First-principles data

PBEsol predicts that Hf1 Se1 Ti2 (Cmcm, no. 63) has a cell volume per atom of 17 Å³/atom.
MS-B86bl predicts that a neutral Nb vacancy (site 1 of 2) in ZrNb2N3 (R32) (48-atom cell, from the pure elements) (remark: doubtful: it includes the strain energy of another functional's geometry) has a defect formation enthalpy ΔHf of 3.2 eV.
r2SCAN+SOC gives Rh3 Ta1 (0001) (P6_3/mmc, no. 194) (4.4 Å film) a vacuum work function of 4.9 eV.
r2SCAN predicts that Rh3 V1 (0001) (P6_3/mmc, no. 194) (6.4 Å film) has a vacuum work function of 5.0 eV.